DFT results

- antifluorite dimagnesium carbide: AFQMC E_coh 3.403 eV atom⁻¹
- Pb4S3Se (100) surface (P2_1/m), 7.9 Å thick film: GGA-PBEsol calculated Eg (direct) 1.169 eV
- LaGa2Ge2 (lanthanum gallium germanide) (P-3m1), (11-20) slab, 4.4 Å thick film: DFT-LDA (remark: doubtful: it includes the strain energy of another functional's geometry) specific surface energy 0.90 J m⁻²
- intermetallic La2InGa (110) surface (Fm-3m), 16.2 Å thick film: HSE electron work function 3.00 eV
- Ag4Ga4TeSSe6 (P1): GGA-PBEsol V/N 25.0 Å^3/atom
- HgZn3O4 (mercury zinc oxide) (Pmn2_1), Se-on-O substitution (site 2 of 3), 1/16 substitution: GW (G₀W₀@r²SCAN) calculated HOMO-LUMO energy gap ΔEHL 0.660 eV
- D011 nickel trialuminide, Hg-on-Al substitution (3-fold site), 1/24 substitution: GGA-PBEsol substitution energy E_sub 0.95 eV
- AlSnO3 (aluminum tin oxide) (P-31m), (11-20) slab, 7.5 Å thick film: HSE (remark: doubtful: a missing or small moment may come from starting with too little spin, or none) electron work function 3.80 eV
- RhSi2 (C2/m), Pt substituting for Rh, 1 in 12: HSE substitution energy E_sub 0.25 eV
- BaCa3O4 (Pm-3m): DFT-LDA formation enthalpy -3.09 eV atom⁻¹
- Ti2Zr2MoC5 (titanium zirconium molybdenum carbide) (R3m), neutral C vacancy (site 5 of 5), calculated in a cell of 40 atoms: HSE (remark: doubtful: the average over energy may be far from the value at the Fermi level itself, and can even change the other way) density of electronic states g(E) within roughly 0.4 eV on either side of the Fermi level 0.191 states/eV per atom
- intermetallic CaLa4Ag5 (P4/mmm), neutral Ca antisite on the La site (site 1 of 2), calculated in a cell of 40 atoms: SG4 density of electronic states g(E) within roughly 0.4 eV on either side of the Fermi level 0.959 states/eV per atom